RPBE ΔSCF on r2SCAN+rVV10 geometries gives a C atom (in C2H6N; bonded to 3 H and N, and to Ru of the surface) of reacted Sn(NMe2)4 (split into C6H18N3Sn (on Al and Ru) and C2H6N (on Al and Ru)) on clean RuAl(110) (θ = 1.00 nm⁻²) (remark: its lab check passed, but had no case like this; other products may be lower) a C 1s BE (vs. EF, one-point calibration to experiment) of 285.30 eV.

r2SCAN+rVV10 gives BCl3 on the fluorinated (001) surface of monoclinic HfO2 carrying 7.6 bridging F atoms per nm² (molecularly adsorbed at 0.95 per nm²) (remark: partly dissociated, with a bond stretched by over 18%; one of several forms of this termination; the surface is metastable, as it has a lower form) a shortest Cl-Hf bond length between adsorbate and surface of 2.55 Å, a shortest B-O bond length between adsorbate and surface of 1.45 Å and a maximum adsorption-induced B–Cl bond length change of 0.380 Å.

HSE06 + one-dimensional multiphonon theory gives Ag on Ga's site in wurtzite GaN (space group P63mc) (net spin 1 μB at charge -1 and 0 μB at charge -2, in a metastable form at charge -1) (remark: the carrier changes its orbital on the way; other routes probably dominate; depends on where the coupling is taken; such values missed their lab check badly, and real capture can be far faster) a direct multiphonon electron capture cross-section at 300 K, charge state -1 of 1.4e-24 cm², a direct multiphonon electron capture cross-section at 450 K, charge state -1 of 7e-24 cm², a direct multiphonon rate coefficient for electron capture at T = 300 K into the defect with initial charge q = -1 of 3.8e-17 cm³/s and a thermal activation energy of σn near 300 K, electron capture at q = -1 of 0.09 eV.

harmonic transition-state theory on optB88-vdW//rev-vdW-DF2 gives the elementary step CH2C(O)CHCHCHCHCH* + * → CH2C(O)CHCHCH* + C2H2* on Mo(110) (remark: the same calculation in rev-vdW-DF2 missed its lab check on barriers) a base-10 logarithm of the forward reaction rate constant in s⁻¹ at 200 °C of 4.4, a base-10 logarithm of the forward reaction rate constant in s⁻¹ at 300 °C of 5.9, a base-10 logarithm of the forward reaction rate constant in s⁻¹ at 400 °C of 7.0 and a log10(k_rev/s⁻¹) at 300 °C, per site at unit coverages of -2.4.

DD-PBE0 + transition-state theory with r2SCAN prefactors gives interstitial H in amorphous In-Zn oxide (In:Zn = 1:1) (162-atom sample no. 3) (remark: a learned potential made the glass; the activation energy is too high, to judge by measurements) an activation energy Ea for diffusion of the defect with charge +1 between 100 and 400 °C of 1.04 eV and a log10 of the pre-exponential factor of the diffusion coefficient in cm²/s, q = +1, from 100 to 400 °C of -1.4.

rev-vdW-DF2//r2SCAN+rVV10 predicts that the etch step CF4(g) → CF3 (on 1 Si and 1 Ti) + F (on 1 Ti) (CF4 breaking its C-F bond) on bare C54-TiSi2(001) (1.57 nm² supercell) (remark: not checked against measurements; the surface is metastable, as it has a lower form) has an E_ads of the reactant prior to reaction (more negative = stronger binding) of -0.22 eV and an energy of reaction, separated reactants to product of -2.57 eV.

transition-state theory on optB88-vdW//r2SCAN+rVV10 predicts that the reaction O-H* + MoO2Cl2 → O-MoO2Cl* + HCl at a full inhibitor layer of butanethiol (bound by BuSH + OH* → C4H9S* + H2O; 3.1 per nm²) on amorphous Ta2O5 with 4.7 OH/nm² (1.27 nm² surface unit cell, gas-phase pressure of 10 Pa) (remark: not checked against measurements; one patch of a glass that a learned potential made; the slab has a lower form; with estimated vibrations) has a log10(k/s⁻¹) from the adsorbed state at 400 °C of 6.5.

r²SCAN gives an O atom (neighbours Ga at 1.87 Å (which has 3 O), Ga at 1.89 Å (5 O), Ga at 1.89 Å (5 O); 2.86 Å from the defect) at an O vacancy holding one H (charge 0; as H on metal; the missing O was bonded to 2 Ga and 1 Zn; nearest metals Ga at 1.6 Å, Ga at 1.8 Å, Zn at 2.2 Å, Ga at 2.9 Å and Ga at 3.1 Å) in amorphous Ga-Zn oxide (Ga:Zn = 5:1) (remark: a learned potential made the glass; it may ionize in a larger cell; this form is never the stable one in HSE06) a Ns↑ − Ns↓ in the atom's PAW sphere of 0.007 electrons and a l = 1 projected spin population in the atom's PAW augmentation sphere of 0.063 electrons.

rev-vdW-DF2 gives the band of the Si-O stretch of O bonded to Hf and Si (mixed with the motion of the slab's own bonds; one mode per cell) at the reacting site after the step O-H* + Hf(MeCp)2Me(OMe) → O-Hf(MeCp)2(OMe)* + CH4 on α-cristobalite SiO2(101) with 4.9 single silanols per nm² (1.6 nm² cell) (remark: not checked against measurements; the product may have lower forms) an IIR per cell (E ⊥ surface) of 290 km/mol.

HSE06 on r2SCAN+rVV10 geometries predicts that Zn-substituted wurtzite AlN, 12.5% on cation sites, with 4.17% of N sites vacant to compensate (stress-free, single Al42Zn6N46 special quasirandom structure, lowest-barrier path found without constraints for polarization reversal in 48 formula units) has a calculated band-gap energy (at the transition state) of 2.03 eV.

r2SCAN + Boltzmann transport with a constant mean free path predicts that Al4Pt13Y6 (space group Im-3m, no. 229) (r2SCAN lattice parameters and atomic positions) (remark: this method missed its lab check) has a 1/(e·abs(mean RH)) at 295 K of 1.30 ×10²² cm⁻³ and a Hall mobility per nm of mean free path at 295 K of 1.64 cm²/(V s).

r2SCAN+rVV10 on rescaled rev-vdW-DF2 geometries gives magnesium substituted for one aluminum atom 5.5 Å beneath the aluminum-terminated (110) surface of gamma TiAl ((hkl) based on the 4-atom cell) (remark: the same calculation in rev-vdW-DF2 missed its lab check on pure metals; the slab may have a lower magnetic state) a substitutional energy of Mg at the Al site (μ_Mg and μ_Al from the pure solids) of 1.49 eV.